compound	symmetry	case	functional	remark	result
Nb2Ba4O9	P6_3/m	-	G0W0@r²SCAN	-	calculated band gap by G0W0 5.66 eV
AlCuSi2P4	I-42m	neutral V_Cu	r2SCAN	-	change of the net moment by a vacancy 0.00 μB
AlGa2InHg2S8	P-4	-	HSE06+D3	-	calculated band gap 2.72 eV
Hf5Te6	P-3m1	-	r²SCAN+rVV10	-	volume 24.9 Å³ per atom
AlAuY2O5	P31m	-	r2SCAN	-	shear modulus 40 GPa; Young's modulus 110 GPa
ZrHf3MgNa	P-3m1	-	r2SCAN	-	energy of formation 0.05 eV per atom
NaY2Al3Hf2O12	I41/acd	-	r2SCAN	-	shear modulus 83 GPa; Young's modulus 210 GPa
Ni2N	P4_2/mnm	-	r2SCAN	-	volume 9.6 Å³ per atom
SnGe2O4	P4_2/mbc	-	r2SCAN	-	bulk modulus 74 GPa
Bi2Pb2Pt	P4bm	-	r²SCAN+rVV10	with spin-orbit coupling	energy above competing phases 34 meV/atom
LuCoGeO5	Pbam	(121) surface, no spin	r2SCAN	-	surface energy 1.75 J/m²
AgSrAsO4	Cmcm	-	HSE06	-	calculated band gap 3.12 eV
SnPbCl2F4	Cm	-	r²SCAN+rVV10	-	volume 19.0 Å³ per atom
PtHo	Cmcm	-	r2SCAN	-	density 13.90 g/cm³; energy above competing phases 10 meV/atom; states at Fermi level 0.61 per eV per atom
AuNaCl4	Cmc2_1	-	r2SCAN	-	density 3.65 g/cm³; energy above competing phases 26 meV/atom; cohesive energy 2.59 eV/atom
Pt2BP7F24	R3m	-	HSE06+D3	-	calculated band gap 3.94 eV